Li2BeSiO4 (lithium beryllium silicate) in Pc, No. 7 was studied in a photovoltaic cell's simulation (drift-diffusion, with HSE06's gap and AMSET on r2SCAN's bands), where its optical-to-electrical conversion efficiency under 520 nm laser irradiation equals 0.00 %. Within a photovoltaic cell's simulation (drift-diffusion from r2SCAN and HSE06, with an input set by hand), cesium platinum selenide (Cs2Pt3Se4) in Fmmm, No. 69 (light: 520, lifetime: 1, gap: HSE06, bands: semilocal, shift: -0.17) (remark: with an input set by hand) is found to have an optical-to-electrical conversion efficiency under 520 nm laser irradiation of 43.3 %, an open-circuit voltage (VOC) at a laser wavelength of 520 nm of 1.53 V, a short-circuit responsivity under a 520 nm laser of 377 mA/W and a FF (laser, λ = 520 nm) of 75 %. 2H-tungsten ditelluride was studied in a photovoltaic cell's simulation (drift-diffusion, with HSE06's gap and AMSET on r2SCAN's bands), where its optical-to-electrical conversion efficiency under 520 nm laser irradiation equals 20.2 %, its FF (laser, λ = 520 nm) equals 77 %, its short-circuit responsivity under a 520 nm laser equals 419 mA/W and its open-circuit voltage (VOC) at a laser wavelength of 520 nm equals 0.63 V. Ga2SiTe in I-42d, No. 122 (light: 520, lifetime: 1, gap: G0W0, bands: semilocal) was studied in a photovoltaic cell's simulation (drift-diffusion, with G0W0's gap and AMSET on r2SCAN's bands), where its optical-to-electrical conversion efficiency under 520 nm laser irradiation equals 34.4 %, its open-circuit voltage (VOC) at a laser wavelength of 520 nm equals 1.03 V, its short-circuit responsivity under a 520 nm laser equals 401 mA/W and its FF (laser, λ = 520 nm) equals 84 %. beryllium cadmium tin phosphide (BeCdSn2P4) in I-4, No. 82 (light: 520, lifetime: 1, gap: G0W0, bands: semilocal) was studied in a photovoltaic cell's simulation (drift-diffusion, with G0W0's gap and AMSET on r2SCAN's bands), where its optical-to-electrical conversion efficiency under 520 nm laser irradiation equals 43.5 %, its open-circuit voltage (VOC) at a laser wavelength of 520 nm equals 1.22 V, its short-circuit responsivity under a 520 nm laser equals 417 mA/W and its FF (laser, λ = 520 nm) equals 85 %. Within a photovoltaic cell's simulation (drift-diffusion, with HSE06's gap and AMSET on r2SCAN's bands), AgMgGaSe3 in Cm is found to have an optical-to-electrical conversion efficiency under 520 nm laser irradiation of 27.6 %, a FF (laser, λ = 520 nm) of 79 %, a short-circuit responsivity under a 520 nm laser of 407 mA/W and an open-circuit voltage (VOC) at a laser wavelength of 520 nm of 0.85 V. Zn2SiTe4 in I-4, No. 82 (light: 520, lifetime: 1, gap: HSE06, bands: semilocal) was studied in a photovoltaic cell's simulation (drift-diffusion, with HSE06's gap and AMSET on r2SCAN's bands), where its optical-to-electrical conversion efficiency under 520 nm laser irradiation equals 33.5 %, its open-circuit voltage (VOC) at a laser wavelength of 520 nm equals 0.97 V, its short-circuit responsivity under a 520 nm laser equals 416 mA/W and its FF (laser, λ = 520 nm) equals 83 %. Sr2ZnS3 in Pnma was studied in a photovoltaic cell's simulation (drift-diffusion, with HSE06's gap and AMSET on r2SCAN's bands), where its optical-to-electrical conversion efficiency under 520 nm laser irradiation equals 0.00 %. SrSiN2 in P21/c was studied in a photovoltaic cell's simulation (drift-diffusion, with HSE06's gap and AMSET on r2SCAN's bands), where its optical-to-electrical conversion efficiency under 520 nm laser irradiation equals 0.00 %. scandium indium telluride (ScInTe3) in Cmc21, No. 36 was studied in a photovoltaic cell's simulation (drift-diffusion, with HSE06's gap and AMSET on r2SCAN's bands), where its optical-to-electrical conversion efficiency under 520 nm laser irradiation equals 15.5 %, its FF (laser, λ = 520 nm) equals 73 %, its short-circuit responsivity under a 520 nm laser equals 419 mA/W and its open-circuit voltage (VOC) at a laser wavelength of 520 nm equals 0.51 V. ordered Ga0.2Al0.8Sb in Imm2, No. 44 was studied in a photovoltaic cell's simulation (drift-diffusion, with HSE06's gap and AMSET on r2SCAN's bands), where its optical-to-electrical conversion efficiency under 520 nm laser irradiation equals 34.6 %, its FF (laser, λ = 520 nm) equals 83 %, its short-circuit responsivity under a 520 nm laser equals 415 mA/W and its open-circuit voltage (VOC) at a laser wavelength of 520 nm equals 1.00 V. Within a photovoltaic cell's simulation (drift-diffusion, with HSE06's gap and AMSET on r2SCAN's bands), NaSi2N3 in Cmc21, No. 36 is found to have an optical-to-electrical conversion efficiency under 520 nm laser irradiation of 0.00 %. Within a photovoltaic cell's simulation (drift-diffusion from r2SCAN and HSE06, with an input set by hand), lanthanum copper tin selenide (La3CuSnSe7) in P63, No. 173 (light: 520, lifetime: 1, gap: HSE06, bands: semilocal, shift: -0.53) (remark: with an input set by hand) is found to have an optical-to-electrical conversion efficiency under 520 nm laser irradiation of 41.7 %, an open-circuit voltage (VOC) at a laser wavelength of 520 nm of 1.23 V, a short-circuit responsivity under a 520 nm laser of 401 mA/W and a FF (laser, λ = 520 nm) of 85 %. Zn2Sn2As3P in C2, No. 5 was studied in a photovoltaic cell's simulation (drift-diffusion, with HSE06's gap and AMSET on r2SCAN's bands), where its optical-to-electrical conversion efficiency under 520 nm laser irradiation equals 20.8 %, its FF (laser, λ = 520 nm) equals 77 %, its short-circuit responsivity under a 520 nm laser equals 418 mA/W and its open-circuit voltage (VOC) at a laser wavelength of 520 nm equals 0.64 V. Within a photovoltaic cell's simulation (drift-diffusion, with G0W0's gap and AMSET on r2SCAN's bands), LaSiTe3 in P21/c, No. 14 (light: 520, lifetime: 1, gap: G0W0, bands: semilocal) is found to have an optical-to-electrical conversion efficiency under 520 nm laser irradiation of 0.00 %. Within a photovoltaic cell's simulation (drift-diffusion, with HSE06's gap and AMSET on r2SCAN's bands), scandium aluminum telluride (ScAlTe3) in Cmc21, No. 36 is found to have an optical-to-electrical conversion efficiency under 520 nm laser irradiation of 24.5 %, a FF (laser, λ = 520 nm) of 79 %, a short-circuit responsivity under a 520 nm laser of 412 mA/W and an open-circuit voltage (VOC) at a laser wavelength of 520 nm of 0.75 V. Within a photovoltaic cell's simulation (drift-diffusion, with HSE06's gap and AMSET on r2SCAN's bands), bismuth indium telluride (BiInTe) in Pnma, No. 62 is found to have an optical-to-electrical conversion efficiency under 520 nm laser irradiation of 1.69 %, a FF (laser, λ = 520 nm) of 41 %, a short-circuit responsivity under a 520 nm laser of 419 mA/W and an open-circuit voltage (VOC) at a laser wavelength of 520 nm of 0.10 V.